At the PET-OMAD-S (machine-learned potential) level, a neutral Ga vacancy (site 3 of 4) in SnGa4Se7 in Pc (24-atom cell, from the pure elements) shows a defect formation energy of 2.7 eV.
At the PBE level, a neutral Cd vacancy in CdP2 in Pna21 (24-atom cell, Cd-rich) (remark: doubtful) shows a defect formation energy of 2.6 eV.
According to LDA, neutral hydrogen in an interstitial position in Ge3Si13 in Cm, No. 8 (32-atom cell, Si-rich) (remark: doubtful: it includes the strain energy of another functional's geometry) has a defect formation energy of 1.1 eV.
At the LDA level, a neutral sulfur-site vacancy (4-fold site) in hexagonal cupric sulfide (36-atom cell, S-rich) (remark: doubtful: it includes the strain energy of another functional's geometry) shows a defect formation energy of 3.0 eV.
At the PBEsol level, a neutral Ti vacancy in TiTa2NbC4 in P2/m (32-atom cell, from the pure elements) shows a defect formation energy of 5.9 eV.
According to MACE-MPA-0 (machine-learned potential), a neutral oxygen-site vacancy (site 6 of 8) in GaAl3Be2O8 in Pm, No. 6 (42-atom cell, from the pure elements) has a defect formation energy of 7.4 eV.
According to PBE, a neutral Si vacancy in Mg2SnSiN4 in I-4 (32-atom cell, from the pure elements) has a defect formation energy of 11.4 eV.
According to PET-OMAD-S (machine-learned potential), a neutral La-on-Y antisite in LaYB4C4 in P4/m (40-atom cell, from the pure elements) has a defect formation energy of 0.8 eV.
According to PBEsol, a neutral tin-site vacancy in SnLaLiP2 in Pmmm, No. 47 (30-atom cell, from the pure elements) has a defect formation energy of 0.1 eV.
At the r2SCAN level, a neutral rubidium-site vacancy in cubic rubidium calcium trifluoride (40-atom cell, from the pure elements) (remark: doubtful: the cell's symmetry or starting geometry may have kept it from a lower structure) shows a defect formation energy of 6.9 eV.
According to PBE+D3, a neutral gallium-site vacancy in CuAu-ordered GaInP2 in P-4m2, No. 115 (32-atom cell, from the pure elements) (remark: doubtful: it includes the strain energy of another functional's geometry) has a defect formation energy of 4.5 eV.
According to r2SCAN, a neutral Sb vacancy (site 7 of 7) in Zr4GeSb7 in Pm (24-atom cell, from the pure elements) has a defect formation energy of 1.1 eV.